DFT results

1. baddeleyite-type HfO2, titanium–barium defect pair (TiHf–BaHf): HSE06 hybrid DFT total magnetic moment in charge state -2 0 μB, total magnetic moment in charge state -3 1 μB